Computed values

| Compound | Space group | Case | Theory | Remark | Result |
|---|---|---|---|---|---|
| Cd₃Au₃Ag₂ | C2/m | - | HSE12s | - | density of states within about 0.4 eV of the Fermi level 0.238 states/eV per atom; energy of mixing from Au3Ag and Cd3Ag in the Cmmm structure -126.6 meV/atom |
| TaWS₃Se | P3m1 | - | RPA@r2SCAN | - | formation energy -1.0 eV/atom |
| HgSnSe | Cmme | +1% biaxial strain in the (001) plane | rVV10 | - | volume 29 Å³/atom |
| Sr₂TlTaO₆ | Fm-3m | - | AM05 | without LO-TO splitting | highest zone-center phonon frequency 842 cm-1 |
| Ru₂Al₃ | I4/mmm | - | PBEsol | - | density of states within about 0.2 eV of the Fermi level 0.276 states/eV per atom |
| AuPt₂ | C2/m | on the lattice of AuCu2 | r2SCAN | doubtful | density of states within about 0.4 eV of the Fermi level 0.804 states/eV per atom |
| TaIrGe | F-43m | - | PBEsol | - | volume 18 Å³/atom |
| Cs2Rb2Au2AsP | Pm | - | AM05 | doubtful: it includes the strain energy of another functional's geometry | formation energy -0.4 eV/atom |